PBE0-D3(BJ)//ωB97X-D3(BJ) predicts that the gas-phase ion-pair formation e⁻ + PtMe(cod) → Pt(cod)⁺ + CH3⁻ + e⁻ (cod: 1,5-cyclooctadiene) (remark: not checked against measurements) has a thermochemical threshold at 0 K of 8.62 eV.
LAK on r2SCAN geometries predicts that a Ga atom (bonded to 4 O; 3.75 Å from the defect) at an O vacancy (charge +2; the missing O was bonded to 1 In, 1 Ga and 1 Zn; nearest metals Zn at 1.7 Å, In at 2.1 Å, Ga at 2.9 Å, Zn at 3.2 Å and Zn at 3.5 Å) in amorphous InGaZnO4 (cooled at 270 K/ps) (remark: such values missed their lab check; a learned potential made the glass; includes a lasting rearrangement of the glass) has a C_Q(⁷¹Ga) of 12.2 MHz.